Calculated properties

At the r2SCAN+rVV10//rev-vdW-DF2 level, an adlayer of P(CH3)3 on Al/Cu-terminated θ-CuAl2(101) (1.41 nm² cell) (remark: not checked against measurements; the surface itself rearranges; at best metastable in rev-vdW-DF2; a forced packing, past saturation) shows a mean adsorption energy per adsorbate (negative if bound) (4.3 per nm²) of -0.39 eV.

According to optB88-vdW//rev-vdW-DF2, AlF(ads) on Rh(100) (surface cell area 1.16 nm²) (remark: not checked against measurements) has a mean adsorption energy per adsorbate (negative if bound) (12.0 per nm²) of -3.61 eV and a mean adsorption energy per adsorbate (negative if bound) (13.8 per nm²) of -3.47 eV.

According to r2SCAN+rVV10//rev-vdW-DF2, AlF adlayer on Al-terminated Ni2Al3(10-11) (surface cell area 1.21 nm²) (remark: not checked against measurements; lies above a mixture of thinner and denser layers in rev-vdW-DF2) has a mean adsorption energy per adsorbate (negative if bound) (2.5 per nm²) of -2.43 eV, a mean adsorption energy per adsorbate (negative if bound) (4.1 per nm²) of -2.31 eV and a mean adsorption energy per adsorbate (negative if bound) (6.6 per nm²) of -2.39 eV.

According to optB88-vdW//rev-vdW-DF2, NO(ads) on Ir(100) (surface cell area 1.19 nm²) has a mean adsorption energy per adsorbate (negative if bound) (0.8 per nm²) of -2.54 eV, a mean adsorption energy per adsorbate (negative if bound) (3.4 per nm²) of -2.56 eV, a mean adsorption energy per adsorbate (negative if bound) (5.0 per nm²) of -2.53 eV, a mean adsorption energy per adsorbate (negative if bound) (6.7 per nm²) of -2.51 eV, a mean adsorption energy per adsorbate (negative if bound) (8.4 per nm²) of -2.47 eV and a mean adsorption energy per adsorbate (negative if bound) (10.1 per nm²) of -2.43 eV.